Computed values

1. YIr2In7 [I4/mmm]: r2SCAN+rVV10 density 9.52 g/cm³, energy above competing phases 19 meV/atom, cohesive energy 4.21 eV/atom, states at Fermi level 0.47 per eV per atom
2. tetragonal Ca5Ac2 [I4/mmm]: DFT (r2SCAN) density 3.52 g/cm³, energy above competing phases 7 meV/atom, cohesive energy 2.49 eV/atom, states at Fermi level 1.24 per eV per atom